Simulation summary

PBEsol gives ordered LiTa0.5Nb0.5O3 (space group R3, #146) a hole mass (harmonic mean over directions) of 2.048 m_e.